DFT results

Q: What does r²SCAN give for Cu3SbS2 [C2/m]?
A: The heat of formation is -0.14 eV atom⁻¹.

Q: What does r²SCAN give for tetragonal scandium vanadium gallium carbide Sc2VGaC [P4/mmm, No. 123]?
A: The relative change in magnetic moment per unit volumetric strain, (dM/M)/(dV/V) is 1.65 and the bulk modulus is 117 GPa.